DFT-PBEsol predicts that InNi2Np2 in P4/mbm (+1.2% uniaxial strain along [110]) (remark: not the ground state) has a total magnetic moment per atom of 1.41 μB per atom.
vdW-DF2 predicts that AlFe2Ti in P4/mmm (-1.5% biaxial strain in the (100) plane) has a total magnetic moment per atom of 0.07 μB per atom. In experiments on unstrained AlFe2Ti (phase not stated), the saturation moment per atom is 0.0275 μB (4.2 K).
DFT-HSE06 gives Ni6Pt2Fe6PdCo in Cm a total magnetic moment per atom of 1.69 μB per atom.
HSE12 gives PtSnVSe6 in Cm (spins ferromagnetic) a total magnetic moment per atom of 0.16 μB per atom.
TM gives Fe5GaAl2 in P4/mmm a total magnetic moment per atom of 0.51 μB per atom.
LDA (VWN)+U gives MnAs2O6 in P-31m (spins parallel) a total magnetic moment per atom of 0.56 μB per atom.
DFT-r2SCAN predicts that NiSmSi in I41md has a total magnetic moment per atom of 1.83 μB per atom.
HSEsol predicts that Fe2Sr3O4Br2 in I4/mmm has a total magnetic moment per atom of 0.73 μB per atom.
DFT (LDA) gives SnCoMnHf in F-43m (on the lattice of TiMnCoSn) a total magnetic moment per atom of 0.00 μB per atom.
mBEEF gives CrMg4STe4 in I-4 a total magnetic moment per atom of 0.40 μB per atom.
DFT-PBEsol gives NiPd2Fe in P2/m a total magnetic moment per atom of 1.08 μB per atom.
PBEsol+SOC predicts that RuCo3Y2Ge4 in P-4m2 (remark: doubtful) has a total magnetic moment per atom of 0.08 μB per atom.
HSEsol gives CoBa2B2O6 in R-3m (+3.6% biaxial strain in the (0001) plane, other dimensions held) a total magnetic moment per atom of 0.27 μB per atom.
DFT-HSE06 predicts that Ti2CrCN2 in Fmm2 has a total magnetic moment per atom of 0.00 μB per atom.
DFT-PBEsol gives Mn2Fe3Ni2 in I4mm (-1% biaxial strain in the (110) plane) (remark: doubtful: the cells may be in different spin or electronic states, so their differences needn't come from the stated change) a total magnetic moment per atom of 0.44 μB per atom.
PBEsol+U gives MoV2SrO8 in C2/m a total magnetic moment per atom of 0.17 μB per atom.